DFT results

1. reaction Mo(acac)* + O* → Mo(CH3C(O)CC(CH3)O)* + OH* on Mo(110), acac: acetylacetonate: rev-vdW-DF2 (remark: this method puts whole depositions too far uphill) reaction energy for separately adsorbed reactants and products 0.75 eV
2. OH-terminated amorphous SiO₂ (4.1 OH nm⁻²), reaction [CHO2]* + Ru(EtCp)2 → EtCp* + [CHO2]Ru(EtCp) (Ru(EtCp)2 = bis(ethylcyclopentadienyl)ruthenium) at a full inhibitor layer of HCOOH (bound by HCOOH + OH* → CHO2* + H2O; 4.1 per nm²), less one molecule per cell,, 1.45 nm² cell: HSE06-D3(BJ)//r²SCAN+rVV10 (remark: not checked against measurements; one patch of a glass that a learned potential made; the separated products may be too high; the slab has a lower form) net reaction energy with reactants and products at infinite separation 2.52 eV
3. Ru(0001) (clean surface), reaction RuCpEt(CO)2 → C9H9O2Ru* + H* (by C-H scission; RuCpEt(CO)2 = dicarbonyl(cyclopentadienyl)(ethyl)ruthenium) at a full inhibitor layer of (dimethylamino)trimethylsilane (bound by SiMe3(NMe2) → SiC5H14N* + ½ H2; 1.9 per nm²), 1.57 nm² cell: r²SCAN+rVV10 (remark: not checked against measurements; the inhibitors move aside, over an unknown barrier) reaction energy from the separated reactants to the adsorbed products -0.66 eV
4. reaction cyclo[C(CH3)(O)CHCHCHCH]* → (MeCp)* + O* on Rh(111): optB88-vdW//rev-vdW-DF2 (remark: not checked against measurements) reaction energy for separately adsorbed reactants and products -0.92 eV
5. Cu(111) (clean surface), reaction [C8H20NSi]* + Hf(NMe2)4 → NMe2* + [C8H20NSi]Hf(NMe2)3* (Hf(NMe2)4 = tetrakis(dimethylamido)hafnium) at a full inhibitor layer of butyl(dimethylamino)dimethylsilane (bound by SiMe2(nBu)(NMe2) → SiC8H20N* + ½ H2; 1.3 per nm²), 1.48 nm² cell: optB88-vdW//r²SCAN+rVV10 (remark: not checked against measurements) reaction energy from the separated reactants to the adsorbed products 0.06 eV